DFT results

Fe5IrSi2 (P-4m2) by SevenNet-l3i5 (machine-learned potential) => bulk elastic modulus 275 GPa
MgPb3TeS2Se (P1), at 0.5 GPa by vdW-DF-cx => calculated band gap 0.64 eV
Ru3GaC (Pm-3m) by DFT-r2SCAN => mean density of states in a window of roughly ±0.2 eV centred on EF 0.879 states/eV per atom, G_Hill 135.9 GPa, isotropic Young's modulus in the Voigt–Reuss–Hill (VRH) scheme 348.9 GPa, stiffness matrix element C11 534.6 GPa, stiffness matrix element C12 135.9 GPa, stiffness matrix element C44 104.7 GPa
YCoAlGa (Cmc21) by DFT-HSE06 => calculated band gap 0.00 eV
BaLiSi (P63/mmc) by DFT-PBEsol => ΔEf -0.18 eV/atom
Cs2CeI6 (P-3m1) by PET-OMat-S (machine-learned potential) => bulk elastic modulus 7 GPa
Au5AgSb (P4/mmm), -4.5% biaxial strain in the (100) plane, other dimensions held by DFT-r2SCAN => mean density of states in a window of roughly ±0.2 eV centred on EF 0.367 states/eV per atom, average in-plane normal stress (+ tensile, − compressive) -13.80 GPa
Mg2ZrMnN4 (P2/m), on the lattice of Mg2ZrTiN4 by DFT-r2SCAN => net spin moment 0.38 μB/atom